Calculated properties

We ran GGA-PBEsol on the step along [1-10] on the (110) surface of MoSi2 (C11b structure, unreconstructed, one layer high) (remark: the same calculation in r2SCAN+rVV10 missed its lab check; not converged with the slab's thickness or the k-mesh) and found that its E_step per unit length (extrapolated to L → ∞ from terrace widths L = 7.8–15.6 Å) is 40.5 meV/Å.

When the open step along [11-2] on the N-ended (111) surface of TiN [Fm-3m] (unreconstructed, one layer high) is calculated with RPBE on rescaled PBEsol geometries (remark: the same calculation in r2SCAN+rVV10 missed its lab check; a single point with large forces left, so relaxing it would change the energy; may include a rearrangement that the flat terrace's cell can't make; the unreconstructed terrace may be unstable against steps), the E_step per unit length (extrapolated to L → ∞ from terrace widths L = 4.5–13.4 Å) is -333.4 meV/Å.